[a search for hops corrected in HSE06 (with a learned potential, which alone relaxed some or all structures)] Ca2TaMoO6 in P21/m: migration barrier for interstitial Cu along the easiest path, by HSE06 = 0.699 eV
[HSE06 (on a learned potential's structures, which DFT didn't relax again where its forces were small, with any size correction from that potential's own relaxations, and in HSE06's lattice)] inverse spinel FeGa₂O₄ in Imma, No. 74: migration barrier for interstitial Cu along the easiest path, by HSE06 = 0.48 eV
[a search for hops corrected in HSE06 (with a learned potential, which alone relaxed some or all structures)] Ba3GeO5 in I4/mcm, ion: Cu, by: interstitial, directions: 1 (remark: here with no correction for the supercell's size): migration barrier for interstitial Cu along the easiest path, by HSE06 = 0.536 eV
[a search for hops corrected in HSE06 (with a learned potential, which alone relaxed some or all structures)] NaTlO₂ in R3̄m, No. 166, ion: Cu, by: interstitial, directions: 1: migration barrier for interstitial Cu along the easiest path, by HSE06 = 0.24 eV
[a search for hops corrected in HSE06 (with a learned potential, which alone relaxed some or all structures)] tricadmium silicate in P4/nmm, No. 129: migration barrier for interstitial Cu along the easiest path, by HSE06 = 0.51 eV
[HSE06 (on a learned potential's structures, which DFT didn't relax again where its forces were small, with any size correction from that potential's own relaxations, and in HSE06's lattice)] Mg₅VO₆ in C2/m, No. 12, ion: Cu, by: interstitial, directions: 1: migration barrier for interstitial Cu along the easiest path, by HSE06 = 0.245 eV
[a search for hops corrected in HSE06 (with a learned potential, which alone relaxed some or all structures)] H-type lanthanum disilicate: migration barrier for interstitial Cu along the easiest path, by HSE06 = 0.753 eV
[a search for hops corrected in HSE06 (with a learned potential, which alone relaxed some or all structures)] double perovskite Ba₂MgMoO₆, ion: Cu, by: interstitial, directions: 1 (remark: here with no correction for the supercell's size): migration barrier for interstitial Cu along the easiest path, by HSE06 = 0.315 eV
[HSE06 (on a learned potential's structures, which DFT didn't relax again where its forces were small, with any size correction from that potential's own relaxations, and in HSE06's lattice)] InGaN2 in Pmc21: migration barrier for interstitial Cu along the easiest path, by HSE06 = 0.644 eV
[a search for hops corrected in HSE06 (with a learned potential, which alone relaxed some or all structures)] RaCd2V2O8 in I41/acd: migration barrier for interstitial Cu along the easiest path, by HSE06 = 0.608 eV
[HSE06 (on a learned potential's structures, which DFT didn't relax again where its forces were small, with any size correction from that potential's own relaxations, and in HSE06's lattice)] MgNb2O6 in Pbcn, ion: Cu, by: interstitial, directions: 1: migration barrier for interstitial Cu along the easiest path, by HSE06 = 0.259 eV
[a search for hops corrected in HSE06 (with a learned potential, which alone relaxed some or all structures)] zircon-type tantalum borate: migration barrier for interstitial Cu along the easiest path, by HSE06 = 0.103 eV
[a search for hops corrected in HSE06 (with a learned potential, which alone relaxed some or all structures)] Ruddlesden–Popper Sr₃Ti₂O₇, ion: Cu, by: interstitial, directions: 1: migration barrier for interstitial Cu along the easiest path, by HSE06 = 0.207 eV
[a search for hops corrected in HSE06 (with a learned potential, which alone relaxed some or all structures)] NaSmCoWO₆ in P2₁, No. 4: migration barrier for interstitial Cu along the easiest path, by HSE06 = 0.683 eV
[HSE06 (on a learned potential's structures, which DFT didn't relax again where its forces were small, with any size correction from that potential's own relaxations, and in HSE06's lattice)] Bi2Te2O5(TeO3)2 in P21/c (remark: here with no correction for the supercell's size): migration barrier for interstitial Cu along the easiest path, by HSE06 = 0.686 eV